Calculated properties

| Compound | Space group | System | Functional | Remark | Result |
|---|---|---|---|---|---|
| diamond cubic Si | Fd-3m | Mg_Si, charge 0, spin 1, about C3v symmetry, nucleus: Si with 4 Si at 2.35 to 2.36 Å, 3.69 Å from the atom with the most spin, mean of 6 alike | r2SCAN on HSE06 geometries | - | net spin on the atom (in its Voronoi cell) 0.033 electrons |
| zinc blende SiC | - | H_i–V_C center, 3C polytype, charge 0, spin 1/2, about C2v symmetry, nucleus: Si with 4 C at 1.89 Å, 3.01 Å from the atom with the most spin, mean of 2 alike | HSE06 | - | net spin on the atom (in its Voronoi cell) 0.017 electrons; net s spin on the atom (in its PAW sphere) 0.003 electrons; net p spin on the atom (in its PAW sphere) 0.005 electrons; net d spin on the atom (in its PAW sphere) 0.003 electrons |
| α-quartz SiO2 | P3221 | Os on Si's site, charge +1, spin 1/2, about C2 symmetry, nucleus: Si with 4 O at 1.59 to 1.67 Å, 3.18 Å from the atom with the most spin, mean of 2 alike | HSE06 | - | net spin on the atom (in its Voronoi cell) 0.003 electrons; net d spin on the atom (in its PAW sphere) 0.001 electrons |
| monoclinic HfO2 | P21/c | F_O–F_O center, charge -1, spin 1/2, on the O site with 3 Hf at a mean 2.08 Å and the O site with 3 Hf at a mean 2.08 Å, about C1 symmetry, nucleus: Hf with 6 O at 2.03 to 2.34 Å, 3.08 Å from the atom with the most spin | DD-PBE0 on HSE06 geometries | - | net spin on the atom (in its Voronoi cell) 0.169 electrons |
| zinc blende Si0.5Ge0.5 | - | V_Si–C_Si center, an ordered alloy, charge +1, spin 1/2, about Cs symmetry, nucleus: Si with 4 Ge at 2.40 to 2.41 Å, 6.12 Å from the atom with the most spin, mean of 2 alike | PBEsol on HSE06 geometries | sensitive to the k-mesh | net spin on the atom (in its Voronoi cell) 0.011 electrons |
| beta-Si3N4 | - | P_Si–O_N center, charge +1, spin 1/2, on the N site with 3 Si at a mean 1.73 Å, about Cs symmetry, nucleus: P with 3 N at 1.65 to 1.66 Å, part of the defect and with the most spin | r2SCAN on HSE06 geometries | this charge is never the stable one | net spin on the atom (in its Voronoi cell) 0.526 electrons |
| tetragonal rutile SnO2 | - | V_Sn, charge -3, spin 1/2, about C1 symmetry, nucleus: Sn with 6 O at 2.01 to 2.08 Å, 2.06 Å from the atom with the most spin | r2SCAN on HSE06 geometries | - | net spin on the atom (in its Voronoi cell) -0.007 electrons |
| zircon-type HfSiO4 | - | Ge_Hf, charge -1, spin 1/2, about C2v symmetry, nucleus: Hf with 8 O at 2.10 to 2.26 Å, 6.59 Å from the atom with the most spin, mean of 4 alike | PBEsol on HSE06 geometries | this charge is never the stable one | net spin on the atom (in its Voronoi cell) 0.002 electrons |